{"formula": "α-Fe₂O₃", "measured": "formation enthalpy -824.2 kJ/mol", "xc": "r2SCAN+U", "formation energy per atom [eV per atom]": -1.70}
{"formula": "Mg2CdTeSe2", "sg": "Cmc21", "xc": "B3LYP", "formation energy per atom [eV per atom]": -1.22}
{"formula": "V5GaC2", "sg": "Amm2", "xc": "DFT-r2SCAN", "formation energy per atom [eV per atom]": -0.44}
{"formula": "CoPbGe", "sg": "F4̄3m, #216", "xc": "DFT-r2SCAN", "formation energy per atom [eV per atom]": 0.34}
{"formula": "Ta6Nb3Te2S3", "sg": "P21/m", "xc": "r2SCAN+rVV10", "formation energy per atom [eV per atom]": -0.64}
{"formula": "chalcopyrite ZnSiAs₂", "sg": "I4̄2d, #122", "measured": "formation enthalpy -92.9 kJ/mol", "xc": "DFT-HSE06", "formation energy per atom [eV per atom]": -0.27}
{"formula": "V2WCr", "sg": "Immm", "xc": "DFT-r2SCAN", "formation energy per atom [eV per atom]": 0.01}
{"formula": "Rb₂AgScBr₆", "sg": "Fm3̄m, #225", "xc": "DFT-r2SCAN", "formation energy per atom [eV per atom]": -1.70}
{"formula": "Ta13W3", "sg": "Amm2", "xc": "DFT-r2SCAN", "formation energy per atom [eV per atom]": -0.03}
{"formula": "orthorhombic Ba₂SiO₄", "sg": "Pnma, #62", "measured": "formation enthalpy -549.03 kcal/mol (298 K)", "xc": "r2SCAN+rVV10", "formation energy per atom [eV per atom]": -3.33}
{"formula": "κ-Al₂O₃", "measured": "formation enthalpy -1662 kJ/mol (κ, 298.15 K)", "xc": "DFT-HSE06", "formation energy per atom [eV per atom]": -3.13}
{"formula": "ZnAlSbTe", "sg": "R3m, #160", "xc": "DFT-HSE06", "formation energy per atom [eV per atom]": -0.44}
{"formula": "Nd6C3F2", "sg": "C2/m", "xc": "DFT-HSE06", "formation energy per atom [eV per atom]": -1.18}
{"formula": "Fe8Ga2Ge", "sg": "C2/m", "xc": "DFT-r2SCAN", "formation energy per atom [eV per atom]": -0.07}
{"formula": "NaBS2", "sg": "R-3c", "xc": "r2SCAN+rVV10", "formation energy per atom [eV per atom]": -0.91}
{"formula": "Mn3Si", "sg": "Fm-3m", "measured": "formation enthalpy -137 kJ/mol (298 K)", "xc": "DFT-r2SCAN", "formation energy per atom [eV per atom]": -0.20}